DFT results

[r²SCAN] Al₂PAs in R3m: E_form = -0.69 eV atom⁻¹
[PBE] RhCo in Pm: magnetic moment = 1.05 μ_B/atom
[PBEsol] V₄AlC₃ MAX phase in P6₃/mmc, ε_biax = +3% in the (0001) plane: calculated band gap = 0.00 eV
[PBE] Ni₂H in R3̄m, +1% strain along [0001], no Poisson relaxation: average nearest-neighbor distance ⟨d_NN⟩ = 1.838 angstrom, min. H–1NN distance = 1.838 angstrom, longest H–neighbour distance in the first coordination sphere = 1.838 angstrom
[PBEsol] MgSnAs₂ in R3m, uniaxial [112̄0] strain of -0.75%: cell length a = 4.294 angstrom, lattice parameter c = 20.80 angstrom, density = 4.419 g/cm3, average nearest-neighbor distance ⟨d_NN⟩ = 2.580 angstrom, min. Mg–1NN distance = 2.532 angstrom, longest Mg–neighbour distance in the first coordination sphere = 2.716 angstrom
[PBE] HfTaC2 in Cm, -2% biaxial strain in the (001) plane: volume per atom = 11.5 Å3/atom
[PBEsol] KMgYN2 in P-4m2, at 4 GPa: average electron effective mass = 0.33 m₀
[r2SCAN+rVV10] B₂NP in P6̄m2: hole effective mass (harmonic mean over directions) = 0.118 m₀